Q: What does ωB97X-D3(BJ) give for the reactant complex of the gas-phase oxidative addition Rh(hfac)(CO)2 + N2H4 → Rh(hfac)(NH2)2(CO)2 (singlet; hfac: hexafluoroacetylacetonate)?
A: The scissile N–N bond distance is 1.43 angstrom, the Mayer bond order of the N-N bond cleaved in the reaction is 1.07, the r(Rh–N) for the shorter of the bonds formed in the reaction is 2.12 angstrom, the Mayer bond order of the shorter Rh-N bond formed in the reaction is 0.46, the Rh–N distance for the longer bond formed in the reaction is 3.01 angstrom and the Mayer bond order of the longer Rh-N bond formed in the reaction is 0.02.

Q: What does ωB97X-D3(BJ) give for the oxidative addition CuI(g) + N₂H₄(g) → Cu(NH₂)₂I(g) (remark: spin-contaminated; the path may end in a higher isomer of the product)?
A: The distance between the formerly bonded N atoms in the product is 3.61 angstrom, the Mayer bond order of the broken N–N bond in the product is 0.06, the interatomic distance of the shorter new Cu-N bond in the product is 1.80 angstrom, the product Cu-N Mayer bond order, shorter of the new bonds is 1.02, the product Cu-N bond length, longer new bond is 1.88 angstrom and the Mayer bond order, Cu–N (longer new bond, product) is 0.69.